amorphous SiO₂ with 4.1 OH/nm², reaction O-[C4H12NSi]* + Ru(acac)3 → O-Ru(acac)2* + [C4H12NSi]acac (Ru(acac)3 = tris(acetylacetonato)ruthenium) at a full inhibitor layer of bis(dimethylamino)dimethylsilane (bound by SiMe2(NMe2)2 + H* → SiC4H12N* + C2H7N; 2.1 per nm²), 1.45 nm² supercell, gas pressure 10 Pa | transition-state theory on optB88-vdW//r2SCAN+rVV10 (remark: not checked against measurements; a higher saddle may lie on the way; crowded by its periodic images; one patch of a glass that a learned potential made; the slab has a lower form; with estimated vibrations) | log10 of the forward rate constant from the adsorbed state (s⁻¹) at 250 °C -25.5